HfMo6P4 (P-6m2) (at 6 GPa) was studied in DFT-PBEsol, where its volume equals 14.1 Å³ per atom.
Ta6NbMo5 (Immm, orthorhombic) was studied in DFT-HSE06, where its volume equals 16.7 Å³ per atom.
Within DFT-PBEsol, HfCo2Ni2Ga3 (P-4m2, tetragonal) is found to have a volume of 12.5 Å³ per atom.
Within DFT-PBEsol, Pd3NiSn2Sb6 (R-3, rhombohedral) (+0.5% biaxial strain in the (10-10) plane) is found to have a volume of 22.1 Å³ per atom.
Within MACE-MPA-0 (machine-learned potential), CrPd6Au2 (C2/m, monoclinic) (remark: not the ground state) is found to have a volume of 15.9 Å³ per atom.
Within DFT-HSE06, Ce2PdPt5Al4 (Cmmm, orthorhombic) (remark: doubtful) is found to have a volume of 17.9 Å³ per atom.
Mg4Sc5Ni (P4/mmm) (+2% uniaxial strain along [001]) was studied in r2SCAN+rVV10, where its volume equals 21.8 Å³ per atom.
Ru7Co (R-3m, rhombohedral) was studied in BEEF-vdW (remark: doubtful), where its volume equals 14.0 Å³ per atom.
LiIn2Te3I (Cm, monoclinic) was studied in DFT-PBEsol, where its volume equals 35.0 Å³ per atom.
Within DFT-r2SCAN, Ba3Mg2Cu2Bi4 (P-3m1, trigonal) (+1% biaxial strain in the (0001) plane) is found to have a volume of 32.7 Å³ per atom.
NbTaCo3Ir (R3m, rhombohedral) was studied in HSE12 (remark: doubtful: it relaxed to a cell whose proportions differ from the given one's by over 8%), where its volume equals 14.2 Å³ per atom.
SnGe (P6_3mc, hexagonal) was studied in DFT-r2SCAN, where its volume equals 28.7 Å³ per atom.